- P-4m2 InAlP₂ doped with 1.4×10²¹ cm⁻³ Be (12.5% of the Al sites), ordered alloy, periodically repeated neutral dopants, lattice constants fixed at the undoped r2SCAN values, no SOC: TASK on r²SCAN geometries (remark: not checked against measurements) energy of the conduction valley at 0.21 of the way from Γ to Z relative to the band edge (undoped host) 0.108 eV, change on doping in the energy of the conduction valley at 0.21 of the way from Γ to Z relative to the band edge -0.028 eV, energy of the conduction valley at R relative to the band edge (undoped host) 0.102 eV, change on doping in the energy of the conduction valley at R relative to the band edge -0.075 eV
- InAlP₂ in the P-4m2 structure with 6.25% substitution of Al by Be (6.8×10²⁰ cm⁻³), ordered alloy, periodically repeated neutral dopants, lattice constants fixed at the undoped r2SCAN values, no SOC: TASK on r²SCAN geometries (remark: not checked against measurements) energy of the conduction valley at 0.21 of the way from Γ to Z relative to the band edge (undoped host) 0.108 eV, change on doping in the energy of the conduction valley at 0.21 of the way from Γ to Z relative to the band edge -0.015 eV, energy of the conduction valley at R relative to the band edge (undoped host) 0.103 eV, change on doping in the energy of the conduction valley at R relative to the band edge -0.039 eV
- InAlP2 (P-4m2) with Cd on 6.25% of the Al sites (6.8×10²⁰ cm⁻³), ordered alloy, periodic array of neutral dopants, at the undoped r2SCAN lattice, no spin-orbit coupling: TASK on r²SCAN geometries (remark: not checked against measurements) energy of the conduction valley at 0.21 of the way from Γ to Z relative to the band edge (undoped host) 0.108 eV, change on doping in the energy of the conduction valley at 0.21 of the way from Γ to Z relative to the band edge -0.013 eV, energy of the conduction valley at R relative to the band edge (undoped host) 0.103 eV, change on doping in the energy of the conduction valley at R relative to the band edge -0.026 eV